First-principles data

crystal, case, theory, remark, ⟨τ_ph-def⁻¹⟩ at 2 THz [ns⁻¹], ⟨τ_ph-def⁻¹⟩ at 3 THz [ns⁻¹], ⟨τ_ph-def⁻¹⟩ at 4 THz [ns⁻¹], ⟨τ_ph-def⁻¹⟩ at 6 THz [ns⁻¹], ⟨τ_ph-def⁻¹⟩ at 8 THz [ns⁻¹], ⟨τ_ph-def⁻¹⟩ at 12 THz [ns⁻¹]
zinc-blende carborundum, "Fe at the C position, charge +1, 1 unpaired electron, Fe relaxed off the site, like an interstitial beside a vacancy, no free-carrier scattering, 1e20 defects/cm³", PBEsol (partly with r2SCAN force constants) + T-matrix and Boltzmann transport, "the same calculation in r2SCAN missed its lab check on dopants that give free carriers; the defect's scattering is probably a little low; leaves out scattering by the defect's spin or reorientation; from a small supercell, whose images affect the defect strongly; rough, as it relaxed to another structure than r2SCAN's; that move may be an artifact of one k-point; sensitive to a small gap between the defect's levels", 1.5, 20, 260, 210, 200, 190